Q: What does DFT-PBEsol give for CuTa (space group C2/m) (-1.5% [100] uniaxial strain, lateral dimensions fixed)?
A: The avg. NN distance rNN is 2.478 Å, the shortest center-to-vertex distance in the Ta coordination polyhedron is 2.496 Å and the distance from tantalum to the furthest atom in its first coordination sphere is 3.079 Å.

Q: What does PBE+D3(BJ) give for Ti4HfSe10 (space group P-3m1) (+1.6% (0001) biaxial strain, out-of-plane dimension fixed)?
A: The avg. NN distance rNN is 2.582 Å, the shortest center-to-vertex distance in the Ti coordination polyhedron is 2.565 Å and the distance from titanium to the furthest atom in its first coordination sphere is 2.567 Å.

Task: estimate the DFT-PBE result for Ga2Sc3N5 (space group I4/mmm) (+2.4% (001) biaxial strain, out-of-plane dimension fixed).
Answer: avg. NN distance rNN 2.178 Å, shortest center-to-vertex distance in the Sc coordination polyhedron 2.167 Å and distance from scandium to the furthest atom in its first coordination sphere 2.319 Å

Task: estimate the DFT-PBE result for InKF4 (space group I-4m2) (with the lattice vectors of KGaF4).
Answer: avg. NN distance rNN 2.115 Å and average nearest-neighbor distance at the 4-coordinate In site 2.004 Å